Simulation summary

gas-phase ligand exchange between MoOF₄ and SiH(CH₃)₃ to form MoH(O)F₃ and SiF(CH₃)₃
functional: PBE0-D3(BJ)//ωB97X-D3(BJ)
remark: not checked against measurements
enthalpy change from reactants to products at 298 K: -38.3 kJ mol⁻¹

gas-phase reaction P(nPr)3 → PH(nPr)2 + propene
functional: r2SCAN-D4//PBE0-D3(BJ)
remark: not checked against measurements
reaction enthalpy change, ΔH_rxn (298 K): 104.1 kJ mol⁻¹

gas-phase reaction HfBr4 + NH3 → HfBr3(NH2) + HBr
functional: PBE0-D3(BJ)
remark: not checked against measurements
reaction enthalpy change, ΔH_rxn (298 K): 75.7 kJ mol⁻¹
entropy of reaction at 298 K and 1 bar: 35 J/(mol K)

gas-phase ligand exchange between TaBr₅ and Si₂H₆ to form TaHBr₄ and SiH₃SiH₂Br
functional: CCSD(T)//ωB97X-D3(BJ)
remark: not checked against measurements
enthalpy change from reactants to products at 298 K: 31.3 kJ mol⁻¹

protonolysis reaction MoO₂F₂(g) + HI(g) → MoO₂FI(g) + HF(g)
functional: r2SCAN-D4//ωB97X-D3(BJ)
remark: the same calculation in ωB97M-V missed its lab check on transition metals' reaction enthalpies
enthalpy change from reactants to products at 298 K: 6.4 kJ mol⁻¹

gas-phase reaction CH3NNH → CH3NN + H
functional: r2SCAN-D4//PBE0-D3(BJ)
remark: not checked against measurements
molar enthalpy of reaction at 298 K: 255.7 kJ mol⁻¹

gas-phase reaction PH2(vinyl) → PH + C2H4
functional: r2SCAN-D4//PBE0-D3(BJ)
remark: not checked against measurements
reaction enthalpy change, ΔH_rxn (298 K): 193.8 kJ mol⁻¹

gas-phase reaction Al(CH3)2Br → Al(CH2)Br + CH4
functional: RPBE//PBE0-D3(BJ)
remark: not checked against measurements
molar enthalpy of reaction at 298 K: 249.9 kJ mol⁻¹

gas-phase reaction between MoO₂F₂ and atomic H yielding MoO₂F and HF by abstraction
functional: CCSD(T)//ωB97X-D3(BJ)
remark: the same calculation in ωB97M-V missed its lab check on transition metals' reaction enthalpies
enthalpy change from reactants to products at 298 K: -25.7 kJ mol⁻¹

gas-phase oxygen atom transfer reaction RuOF₄ + CO → RuF₄ + CO₂
functional: r2SCAN-D4//ωB97X-D3(BJ)
remark: the same calculation in ωB97M-V missed its lab check on transition metals' reaction enthalpies
enthalpy change from reactants to products at 298 K: -208.8 kJ mol⁻¹

gas-phase abstraction Cu(acac)2 + OH → Cu(CH3C(O)CHC(CH2)O)(acac) + H2O, acac: acetylacetonate
functional: r2SCAN-D4//ωB97X-D3(BJ)
remark: the same calculation in ωB97M-V missed its lab check on transition metals' reaction enthalpies
enthalpy change from reactants to products at 298 K: -106.0 kJ mol⁻¹

reaction TaI₅(g) + SiH₃N(CH₃)₂(g) → Ta(N(CH₃)₂)I4(g) + SiH₃I(g) (ligand exchange)
functional: ωB97M-V//ωB97X-D3(BJ)
remark: not checked against measurements
enthalpy change from reactants to products at 298 K: -48.9 kJ mol⁻¹
ΔG of reaction at 100 °C and 1 bar: -49.6 kJ mol⁻¹
ΔG of reaction at 200 °C and 1 bar: -49.9 kJ mol⁻¹
ΔG of reaction at 300 °C and 1 bar: -50.1 kJ mol⁻¹
ΔG of reaction at 400 °C and 1 bar: -50.4 kJ mol⁻¹

gas-phase reaction WOBr4 → WBr4 + O
functional: CCSD(T)//PBE0-D3(BJ)
remark: not checked against measurements
molar enthalpy of reaction at 298 K: 573.5 kJ mol⁻¹

gas-phase reaction GeCl4 + NH3 → GeCl3(NH2) + HCl
functional: CCSD(T)//PBE0-D3(BJ)
remark: not checked against measurements
reaction enthalpy change, ΔH_rxn (298 K): 33.1 kJ mol⁻¹

gas-phase reaction cyclo[CH(SiCl3)CHCHCHCH] → cyclo[C(SiCl2)CHCHCHCH] + HCl
functional: ωB97M(2)//PBE0-D3(BJ)
remark: not checked against measurements
molar enthalpy of reaction at 298 K: 298.3 kJ mol⁻¹

gas-phase ligand exchange between SiH₂Cl₂ and AlCl₃ to form SiHCl₃ and AlHCl₂
functional: r2SCAN-D4//ωB97X-D3(BJ)
remark: not checked against measurements
enthalpy change from reactants to products at 298 K: 52.9 kJ mol⁻¹

gas-phase reaction Al(CH3CH(CH3)O)(CH3)2 + Si(NH2)4 → Al(CH3)2(NH2) + Si(NH2)3(OCH(CH3)2), second reactant: a molecular model of an amino group; surface modeled: silicon nitride
functional: ωB97M-V//ωB97X-D3(BJ)
remark: not checked against measurements; the pair has a much lower bound form, so the molecule may stay on the site instead
enthalpy change from reactants to products at 298 K: -4.4 kJ mol⁻¹
ΔG of reaction at 100 °C and 1 bar: -5.6 kJ mol⁻¹
ΔG of reaction at 200 °C and 1 bar: -6.1 kJ mol⁻¹
ΔG of reaction at 300 °C and 1 bar: -6.7 kJ mol⁻¹
ΔG of reaction at 400 °C and 1 bar: -7.3 kJ mol⁻¹

gas-phase reaction Hf(MeCp)2(CH3)2 + HOSiH2OSiH2OH → Hf(OSiH2OSiH2OH)(MeCp)(CH3)2 + MeCpH, second reactant: a molecular model of a pair of neighbouring silanols; surface modeled: silica; MeCpH: 1-methylcyclopentadiene
functional: PBE0-D3(BJ)//ωB97X-D3(BJ)
remark: not checked against measurements; the new group bends back onto the metal, which a surface may not allow
enthalpy change from reactants to products at 298 K: -17.7 kJ mol⁻¹

protonolysis reaction WOF₄(g) + N₂H₄(g) → WO(NH₂NH)F₃(g) + HF(g)
functional: r2SCAN-D4//ωB97X-D3(BJ)
remark: the same calculation in ωB97M-V missed its lab check on transition metals' reaction enthalpies
enthalpy change from reactants to products at 298 K: 21.3 kJ mol⁻¹

the gas-phase reaction WCl5 + Si(OH)(CH3)(OSiH3)2 → W(OSi(CH3)(OSiH3)2)Cl4 + HCl, second reactant: a molecular model of a silanol beside a methyl; surface modeled: a low-k organosilicate
functional: PW6B95-D3(BJ)//ωB97X-D3(BJ)
remark: not checked against measurements; strong spin-orbit coupling is left out
enthalpy change from reactants to products at 298 K: -62.1 kJ mol⁻¹

the gas-phase reaction Al(CH3O)Cl2 → AlHCl2 + HCHO
functional: RPBE//PBE0-D3(BJ)
remark: not checked against measurements
molar enthalpy of reaction at 298 K: 175.7 kJ mol⁻¹

protonolysis reaction TiI₄(g) + CH₃OH(g) → Ti(CH₃O)I₃(g) + HI(g)
functional: PBE0-D3(BJ)//ωB97X-D3(BJ)
remark: the same calculation in ωB97M-V missed its lab check on transition metals' reaction enthalpies
enthalpy change from reactants to products at 298 K: -22.8 kJ mol⁻¹

the gas-phase ligand exchange Ti(CH3)Cl3 + AlH3 → TiHCl3 + AlH2(CH3)
functional: PW6B95-D3(BJ)//ωB97X-D3(BJ)
remark: not checked against measurements
enthalpy change from reactants to products at 298 K: 17.2 kJ mol⁻¹

gas-phase reaction Al(CH3CH(CH2)CH3)2(acac) → Al(CH3CH(CH2)CH3)(CH3CHCH2)(acac) + CH3, acac: acetylacetonate
functional: r2SCAN-D4//PBE0-D3(BJ)
remark: not checked against measurements
molar enthalpy of reaction at 298 K: 307.8 kJ mol⁻¹